DFT results

Compound  System  Method  Remark  Result
Si(100)-(2×1), with one Cl on each dimer atom  etch step (*Ge)2SiCl2 + HCl(g) → (*Ge)SiCl3 + *GeH (HCl breaking the Si-Ge back bond; once the site has reacted with 1 Cl2; Ge in place of three of the site's Si neighbours), 1.18 nm² cell  r2SCAN+rVV10  includes the strain of a crowded layer  product-state length of the new Si-Cl bond 2.08 angstrom; product-state length of the new Ge-H bond 1.55 angstrom
Si0.5Ge0.5(100)-(2×1), with one Cl on each dimer atom  etch step (*Si)GeCl3 → *SiCl + GeCl2(g) (GeCl2 leaving; once the site has reacted with 2 Cl2), site with one Ge atom initially bonded to three Cl (2.17, 2.17, 2.17 Å) and one Si (2.52 Å), 1.22 nm² surface cell  r2SCAN+rVV10  includes the strain of a crowded layer; one random arrangement of the alloy  product-state length of the new Si-Cl bond 2.06 angstrom